Simulation summary

formula; space group; case; functional; substitution energy [eV]
Sr3GaSb3; P21/c; Cd substituting for Ga (site 1 of 2), 1 in 8; MACE-MPA-0 (machine-learned potential); 0.22
V; Im-3m; Na substituting for V, 1 in 32; PET-MAD-S 1.6 (machine-learned potential); 3.63